First-principles data

hexagonal ruthenium monoboride in P-6m2, hexagonal, under biaxial strain of +1% in the (10-10) plane
functional: DFT-PBEsol
average DOS within approximately ±0.2 eV of the Fermi level: 0.270 states/eV per atom
average vF: 6.683 10⁵ m/s
E(ε) − E(0): 4.366 meV per atom
average in-plane stress (tensile positive): 6.903 GPa

monoclinic La2YF3Br6 in C2/m, monoclinic
functional: HSE06+D3(BJ)
harmonic mean of the directional hole effective masses: 1.569 mₑ
Hill-averaged shear modulus GH: 13.69 GPa
VRH Young's modulus: 34.41 GPa
highest Γ-point phonon frequency of the simulation cell: 468.9 cm-1
ν_VRH: 0.257

monoclinic Mg2Te3O in P2_1, monoclinic
functional: DD-PBE0
calculated direct gap Eg,dir: 1.992 eV

MgFe2O3 in C2/m, at 3 GPa
functional: optB88-vdW
remark: not the ground state
magnetic moment per atom: 0.00 μB/atom